Relaxed structures from a DFT study of Bi on Ge's site next to In on Ge's site in Ge (Fd-3m); at the measured lattice

They can include metastable forms, forms that only their symmetry keeps from distorting, and reference structures, such as a clean host or a free molecule. Many lattices were held, and may come from another functional. Learned potentials proposed many of the starting structures, and made any amorphous part.

A supercell with the defect (1 Bi, 214 Ge and 1 In atoms), relaxed in r2SCAN:
216
Lattice="-16.9712 0.0001 0 -0.0001 16.9732 0 0 0 -16.9735" pbc="T T T"
Ge -10.6 0.712 -16.262
Ge -7.783 3.543 -16.261
Ge -13.415 3.556 -16.264
Ge -16.267 6.366 -16.267
Ge -10.603 6.374 -16.261
Ge -4.959 6.37 -16.261
Ge -13.434 9.192 -16.264
Ge -7.789 9.189 -16.261
Ge -2.127 9.186 -16.261
Ge -16.267 12.006 -16.267
Ge -10.605 12.021 -16.265
Ge -4.972 12.001 -16.263
Ge -13.419 14.853 -16.268
Ge -7.778 14.854 -16.269
Ge -4.989 0.723 -16.24
Ge -2.138 3.577 -16.236
Ge -16.126 0.815 -16.13
Ge -2.231 14.71 -16.124
Ge -14.848 4.958 -14.852
Ge -6.37 13.437 -14.852
Ge -12.011 2.129 -14.848
Ge -6.391 2.123 -14.826
Ge -0.719 2.16 -14.819
Ge -9.194 4.957 -14.849
Ge -3.536 4.982 -14.823
Ge -12.02 7.783 -14.849
Ge -6.37 7.783 -14.848
Ge -0.706 7.78 -14.848
Ge -14.845 10.605 -14.848
Ge -9.194 10.609 -14.85
Ge -3.542 10.6 -14.848
Ge -12.015 13.435 -14.849
Ge -0.698 13.381 -14.796
Ge -14.795 16.258 -14.798
Ge -9.191 16.267 -14.849
Ge -3.573 16.28 -14.82
Ge -13.403 0.714 -13.403
Ge -7.798 0.711 -13.418
Ge -2.121 0.706 -13.423
Ge -10.605 3.543 -13.43
Ge -4.957 3.541 -13.434
Ge -16.262 3.557 -13.416
Ge -13.435 6.369 -13.435
Ge -7.781 6.366 -13.434
Ge -2.125 6.384 -13.417
Ge -16.264 9.192 -13.434
Ge -10.609 9.194 -13.434
Ge -4.959 9.191 -13.43
Ge -13.435 12.022 -13.437
Ge -7.784 12.021 -13.435
Ge -2.131 11.987 -13.402
Ge -4.971 14.849 -13.416
Ge -16.267 14.853 -13.421
Ge -10.605 14.851 -13.435
Ge -14.845 2.128 -12.015
Ge -9.2 2.129 -12.011
Ge -3.541 2.129 -12.019
Ge -12.02 4.957 -12.023
Ge -6.368 4.955 -12.02
Ge -0.708 4.966 -12.01
Ge -14.846 7.782 -12.023
Ge -9.193 7.781 -12.022
Ge -3.542 7.788 -12.012
Ge -12.021 10.609 -12.023
Ge -6.37 10.609 -12.023
Ge -0.706 10.592 -12.006
Ge -14.845 13.434 -12.019
Ge -9.194 13.435 -12.024
Ge -3.541 13.434 -12.015
Ge -12.005 16.265 -12.009
Ge -6.379 16.268 -12.011
Ge -0.708 16.268 -12.008
Ge -16.261 0.711 -10.6
Ge -10.606 0.711 -10.606
Ge -4.956 0.708 -10.605
Ge -13.431 3.543 -10.605
Ge -7.779 3.54 -10.604
Ge -2.124 3.54 -10.604
Ge -16.261 6.373 -10.603
Ge -10.607 6.366 -10.606
Ge -4.956 6.363 -10.604
Ge -13.435 9.194 -10.608
Ge -7.781 9.192 -10.606
Ge -2.126 9.189 -10.603
Ge -16.264 12.019 -10.606
Ge -10.609 12.02 -10.609
Ge -4.959 12.016 -10.606
Ge -7.789 14.846 -10.604
Ge -2.127 14.847 -10.601
Ge -13.434 14.85 -10.606
Ge -12.009 2.128 -9.202
Ge -6.364 2.127 -9.192
Ge -0.707 2.127 -9.191
Ge -14.846 4.957 -9.197
Ge -9.19 4.955 -9.193
Ge -3.539 4.953 -9.192
Ge -12.02 7.781 -9.195
Ge -6.367 7.778 -9.193
Ge -0.705 7.79 -9.205
Ge -14.846 10.609 -9.196
Ge -9.193 10.608 -9.196
Ge -3.542 10.597 -9.203
Ge -12.02 13.435 -9.197
Ge -6.37 13.434 -9.197
Ge -0.706 13.434 -9.195
Ge -14.845 16.267 -9.194
Ge -9.204 16.266 -9.207
Ge -3.541 16.267 -9.193
Ge -13.417 0.711 -7.798
Ge -7.804 0.708 -7.803
Ge -2.127 0.71 -7.779
Ge -16.261 3.543 -7.783
Ge -10.604 3.54 -7.779
Ge -4.945 3.531 -7.77
Ge -13.434 6.366 -7.78
Ge -7.777 6.362 -7.776
Ge -2.122 6.387 -7.801
Ge -16.261 9.188 -7.788
Ge -10.607 9.192 -7.78
Ge -4.956 9.19 -7.778
Ge -13.435 12.02 -7.783
Ge -7.781 12.019 -7.78
Ge -2.125 12.002 -7.799
Ge -10.603 14.847 -7.788
Ge -4.959 14.846 -7.784
Ge -16.267 14.853 -7.78
Ge -14.821 2.124 -6.395
Ge -9.189 2.128 -6.368
Ge -3.532 2.118 -6.353
Ge -6.361 4.949 -6.363
Ge -12.017 4.956 -6.37
Ge -0.709 4.987 -6.402
Ge -14.846 7.782 -6.371
Ge -9.19 7.779 -6.369
Ge -3.539 7.777 -6.368
Ge -12.02 10.609 -6.371
Ge -6.368 10.606 -6.369
Ge -0.708 10.595 -6.38
Ge -14.848 13.437 -6.372
Ge -9.194 13.434 -6.371
Ge -3.536 13.408 -6.396
Ge -12.008 16.268 -6.381
Ge -6.404 16.268 -6.406
Ge -0.71 16.269 -6.368
Ge -16.235 0.722 -4.992
Ge -10.604 0.708 -4.956
Ge -4.997 0.682 -4.996
Ge -13.433 3.542 -4.956
Ge -2.098 3.576 -4.991
Ge -16.261 6.369 -4.958
Ge -10.604 6.364 -4.955
Ge -13.431 9.19 -4.957
Ge -7.779 9.189 -4.954
Ge -2.124 9.189 -4.954
Ge -16.263 12.001 -4.971
Ge -10.605 12.016 -4.958
Ge -4.957 12.019 -4.955
Ge -13.415 14.849 -4.97
Ge -7.783 14.846 -4.958
Ge -2.138 14.821 -4.992
Ge -7.77 3.53 -4.945
Ge -4.946 6.355 -4.945
Ge -0.6 2.225 -3.639
Ge -0.72 13.405 -3.574
Ge -3.637 16.169 -3.643
Ge -14.816 16.283 -3.574
Ge -12.014 2.13 -3.544
Ge -6.35 2.118 -3.533
Ge -3.532 4.938 -3.533
Ge -14.821 4.981 -3.539
Ge -9.189 4.953 -3.542
Ge -12.009 7.788 -3.543
Ge -6.364 7.777 -3.541
Ge -0.707 7.777 -3.541
Ge -14.845 10.6 -3.543
Ge -9.2 10.597 -3.543
Ge -3.541 10.604 -3.543
Ge -12.011 13.434 -3.543
Ge -6.392 13.411 -3.537
Ge -9.189 16.268 -3.543
In -2.319 0.907 -2.322
Ge -16.126 14.715 -2.229
Ge -13.42 0.708 -2.122
Ge -7.781 0.711 -2.126
Ge -10.604 3.542 -2.122
Ge -16.235 3.578 -2.137
Ge -4.997 3.582 -2.096
Ge -13.417 6.384 -2.125
Ge -7.804 6.388 -2.123
Ge -2.127 6.365 -2.124
Ge -16.262 9.186 -2.126
Ge -10.606 9.191 -2.125
Ge -4.956 9.19 -2.122
Ge -13.402 11.989 -2.128
Ge -7.798 12.003 -2.126
Ge -2.122 12.008 -2.121
Ge -10.6 14.848 -2.126
Ge -4.989 14.826 -2.138
Ge -9.189 2.129 -0.708
Ge -14.816 2.16 -0.724
Ge -12.008 4.967 -0.709
Ge -6.403 4.992 -0.709
Ge -0.71 4.954 -0.71
Ge -14.845 7.78 -0.708
Ge -9.204 7.792 -0.707
Ge -3.54 7.778 -0.708
Ge -12.005 10.594 -0.706
Ge -6.379 10.596 -0.709
Ge -0.708 10.593 -0.709
Ge -14.795 13.383 -0.699
Ge -9.19 13.435 -0.709
Ge -3.573 13.405 -0.721
Ge -12.005 16.269 -0.71
Ge -6.365 16.272 -0.713
Bi -0.701 16.257 -0.698
Ge -3.637 2.229 -0.61
